Calculated properties

Formula & Case & Theory & Remark & Result \\
\hline
a shorted capacitor of wurtzite AlN (0001) between WSi2(110) electrodes & 8 cation planes thick, tetragonal WSi2 strained to fit the film, abrupt single-domain model, polarized from bottom to top, with one N moved from the film's outermost layer into the electrode at the top interface, one per 75 Å², neutral cell & r2SCAN+rVV10 & not checked against measurements; an electrode reconstructed & energy to move that N into the electrode 4.65 eV; number of electrons that the defect gives the bottom electrode's own atoms (Bader) 0.04; number of electrons that the defect gives the top electrode's own atoms (Bader) -1.80; Bader charge of the moved N -1.96 e; depth of the moved N past the electrode's first metal plane 0.80 Å \\
wurtzite Al0.67Sc0.33N(0001) thin-film capacitor with its top and bottom Mo(110) electrodes shorted together & 8 cation planes thick, ordered alloy with zigzag chains of the rarer cation, bcc Mo strained to fit the film, abrupt single-domain model, polarized from bottom to top, with one N moved from the film's outermost layer into the electrode at the top interface, one per 83 Å², neutral cell & PBEsol on r2SCAN+rVV10 geometries & not checked against measurements & energy to move that N into the electrode 1.52 eV \\